Relaxed structures from a DFT study of a free-standing 0.42 nm thick (110) film of OsAl (Pm-3m); 2 atomic layers

They can include metastable forms, forms that only their symmetry keeps from distorting, and reference structures, such as a clean host or a free molecule. Many lattices were held, and may come from another functional.

A film (2 Al and 2 Os atoms), relaxed in PBEsol:
4
Lattice="2.9976 0 0 0 4.2392 0 0 0 17.1" pbc="T T F"
Al 0 2.12 7.121
Os 1.499 0 7.815
Os 1.499 2.12 9.285
Al 0 0 9.979

A film (2 Al and 2 Os atoms), relaxed in r2SCAN:
4
Lattice="2.9976 0 0 0 4.2392 0 0 0 17.1" pbc="T T F"
Al 0 2.12 7.139
Os 1.499 0 7.8
Os 1.499 2.12 9.3
Al 0 0 9.961
